Computed values

According to r2SCAN+D4, BiSb₄Te₂ (#12) has a formation energy per atom of -0.08 eV atom⁻¹. According to r²SCAN, Zr₃AlC₂ MAX phase has a formation energy per atom of -0.85 eV atom⁻¹. According to r2SCAN+rVV10, Ba₂CuO₃ (#71) has a formation energy per atom of -2.25 eV atom⁻¹. According to r²SCAN, KSr₇V₄O₁₆TeBr (#1) has a formation energy per atom of -2.92 eV atom⁻¹. According to r²SCAN, ScSn (#63) has a formation energy per atom of -0.66 eV atom⁻¹. At the r2SCAN+rVV10 level, In₂V₃Cl₈ (#12) shows a formation energy per atom of -1.49 eV atom⁻¹. According to r²SCAN, CaTi₂MoN₄ (#194) has a formation energy per atom of -1.33 eV atom⁻¹. At the r²SCAN level, Pt₂Nb₁₁N₁₀ (#160) shows a formation energy per atom of -1.21 eV atom⁻¹. According to r²SCAN, LaNi2In2 (C2/m) has a formation energy per atom of -0.45 eV atom⁻¹. According to HSE, Ba2MgH2O2 (I4/mmm) has a formation energy per atom of -1.77 eV atom⁻¹. At the r²SCAN level, Ni₃PtN (#221) shows a formation energy per atom of -0.04 eV atom⁻¹. According to r²SCAN, Zr₃Ti₆SbO₂₀ (#1) has a formation energy per atom of -3.25 eV atom⁻¹. At the r²SCAN level, Ti₃CO (#151) shows a formation energy per atom of -1.60 eV atom⁻¹. According to r²SCAN, Ir₆ZnAl₅ (#164) has a formation energy per atom of -0.95 eV atom⁻¹. As measured, Ga2S3 (Cc) has a formation enthalpy of -122.8 kcal/mol (298 K). At the r²SCAN level, Ga₂S₃ (#82) shows a formation energy per atom of -0.81 eV atom⁻¹. At the r²SCAN level, KBa₃Sr₄Ir₄Ta₄O₂₄ (#215) shows a formation energy per atom of -2.60 eV atom⁻¹.